Computed values

(2×2)-O/Ru(0001) with 1/4 ML of O at hcp sites, tetrakis(tert-butoxo)hafnium adsorbed, slab cell with a surface area of 1.76 nm² by r2SCAN+rVV10 (remark: includes a rearrangement of the surface) → nearest-neighbor distance from the molecule's Hf to surface O 2.17 angstrom, nearest-neighbor distance from the molecule's Hf to surface Ru 2.86 angstrom, nearest-neighbor distance from the molecule's O to surface Ru 2.22 angstrom, relative lengthening of the molecule's most elongated Hf-O bond upon adsorption 19 %, net Bader charge of the adsorbed molecule 0.17 e
amorphous SiO2 dried to 1.4 free OH per nm², with strained Si atoms exposed, tetrakis(dimethylamido)hafnium adsorbed on a full inhibitor layer of aniline (bound by aniline → C6H6N* + H*; 1.4 per nm²), slab cell with a surface area of 1.45 nm² by r2SCAN+rVV10 (remark: one patch of a glass that a learned potential made; the slab has a lower form) → nearest-neighbor distance from the molecule's Hf to surface O 2.27 angstrom, nearest-neighbor distance from the molecule's N to surface Si 1.85 angstrom, Δz of the precursor's Hf from the undisturbed layer's top heavy atom, positive above it -0.2 angstrom, net Bader charge of the adsorbed molecule 0.04 e
RuO2 (110), bare, tetrakis(dimethylamido)hafnium adsorbed, slab cell with a surface area of 1.18 nm² by r2SCAN+rVV10 (remark: r2SCAN+rVV10's magnetism here may be an artefact) → nearest-neighbor distance from the molecule's Hf to surface O 2.08 angstrom, nearest-neighbor distance from the molecule's N to surface Ru 2.15 angstrom, relative lengthening of the molecule's most elongated Hf-N bond upon adsorption 18 %, net Bader charge of the adsorbed molecule 1.17 e